S₆SnTa₃ (space group No. 193) by GGA-PBE => density of states within about 0.4 eV of the Fermi energy 0.251 states/eV per atom
C₂NbTa (space group No. 123), on the lattice of HfTaC2 by MACE-MPA-0 (machine-learned potential) => lowest zone-center optical phonon frequency (negative if imaginary) 124.3 cm⁻¹
S₃SeSn₂ (space group No. 26), -1% uniaxial strain along [010] by SevenNet-0+D3(BJ) (machine-learned potential) => atomic volume 23 Å^3/atom
Ge₂SiSn (space group No. 160), +1% biaxial strain in the (10-10) plane by GGA-PBEsol => atomic volume 25 Å^3/atom
La5AgPb3 (space group P63/mcm), +0.8% biaxial strain in the (10-10) plane by MACE-MPA-0 (machine-learned potential) => atomic volume 33 Å^3/atom
defect chalcopyrite CdGa₂Se₄, -1.5% biaxial strain in the (001) plane, other dimensions held by revTPSS => theoretical lowest direct band-gap energy E_dir 1.524 eV [lab value: unstrained CdGa2Se4 (I-4): smallest direct gap = 2.41 eV (direct, optical absorption)]
O₈Sn₃W (space group No. 47), +1% biaxial strain in the (100) plane by r²SCAN => density of states within about 0.4 eV of the Fermi energy 0.293 states/eV per atom
N₂NbTa (space group No. 8), -3% biaxial strain in the (010) plane by GGA-PBE => density of states within about 0.4 eV of the Fermi energy 0.496 states/eV per atom
AsClGaLi (space group No. 24), at 1.5 GPa by HSE06@PBE (remark: doubtful: the step to a band edge, which was taken from another method's bands, may not hold here) => theoretical lowest direct band-gap energy E_dir 1.819 eV
H₈Li₃N₄Tl (space group No. 82) by PET-MAD-S 1.6 (machine-learned potential) => formation energy from the elements -0.4 eV atom⁻¹
BiGaS2Te (space group Imm2) by GGA-PBEsol => atomic volume 31 Å^3/atom
AlAs₄Ga₂In (space group No. 8), +0.75% uniaxial strain along [001] by PET-OMat-S (machine-learned potential) => strain-induced change in total energy 0.403 meV/atom, tension-positive uniaxial stress 0.676 GPa
hexagonal La₂O₂S, +1.5% biaxial strain in the (0001) plane by PBE0 => theoretical lowest direct band-gap energy E_dir 5.277 eV
CoGeMnSi (space group No. 4) by GGA-PBEsol => highest spin moment of any atom 1.258 μ_B
Mo₃ReS₆Se₂ (space group No. 156) by GFN1-xTB (tight binding) (remark: doubtful: it relaxed to a cell whose proportions differ from the given one's by over 8%) => atomic volume 18 Å^3/atom
GaAl5N6 (space group P-6m2) by GGA-PBEsol => average electron effective mass 0.33 m_0